DFT results

| Crystal | Case | Functional | Result |
|---|---|---|---|
| reaction Ir(chd)* + O* → Ir(cyclo[CH2CHCHCHCHCH])* + OH* on Ir(111) | chd: 1,3-cyclohexadiene | rev-vdW-DF2 | C-H distance in the transition state (breaking bond) 1.40 Å; H-O distance in the transition state (forming bond) 1.21 Å; magnitude of the transition state's imaginary frequency (rigid slab) 1323 cm-1; net Bader charge on the adsorbate in the transition state -0.35 e; zero-point correction to the forward barrier -0.18 eV |
| surface reaction Ru(CH2CHCHCH2)(CO)3_ads → Ru(CH2CHCHCH)(CO)3_ads + H_ads on single-crystal Ru(0001) | - | rev-vdW-DF2 | C-H distance in the transition state (breaking bond) 1.58 Å; magnitude of the transition state's imaginary frequency (rigid slab) 841 cm-1; net Bader charge on the adsorbate in the transition state -1.24 e; zero-point correction to the forward barrier -0.14 eV |
| the reaction cyclo[C(CCH)CHCH(O)CHCHCH]* + O* → cyclo[C(CC)CHCH(O)CHCHCH]* + OH* on Mo(111) | - | rev-vdW-DF2 | C-H distance in the transition state (breaking bond) 1.43 Å; H-O distance in the transition state (forming bond) 1.37 Å; magnitude of the transition state's imaginary frequency (rigid slab) 1417 cm-1; net Bader charge on the adsorbate in the transition state -3.47 e; zero-point correction to the forward barrier -0.13 eV |
| splitting of cyclo[CH2CH2CH2CHCH2CH2CHCH] into cycloocta-1,5-diene and atomic hydrogen on rhodium (211) (all species adsorbed) | cod: 1,5-cyclooctadiene | rev-vdW-DF2 | C-H distance in the transition state (breaking bond) 1.51 Å; magnitude of the transition state's imaginary frequency (rigid slab) 826 cm-1; net Bader charge on the adsorbate in the transition state -0.01 e; zero-point correction to the forward barrier -0.08 eV |